r²SCAN run on monoclinic ZrO2 (space group P21/c, No. 14), Ag-on-Zr substitution (Ag_Zr), in the q = -3 charge state finished: average net Bader charge of 3 zirconium atoms at a distance of 3.5 Å from the defect centre = 2.65 e, net atomic charge from Bader analysis for one O atom 3.6 Å from the center of the defect = -1.30 e, net atomic charge from Bader analysis for one Zr atom 3.9 Å from the center of the defect = 2.61 e